According to HSE, a Ga atom (bonded to 3 N at 1.91 to 1.93 Å and 1 Cl at 2.46 Å; bonded to the added Cl; 0.8 Å into the GaN from the interface at the Ga face (0001) of GaN) at a Ga dangling bond (backed by three N) with added Cl (charge 0; 0.1 Å into the amorphous SiO2 from the interface at the Ga face (0001) of GaN) in a stack of SiO₂/GaN stack with interfaces on the polar GaN faces (remark: one small model of the interface) has an intrinsic-atomic-orbital (IAO) charge of Ga (ground state) of 0.89 e.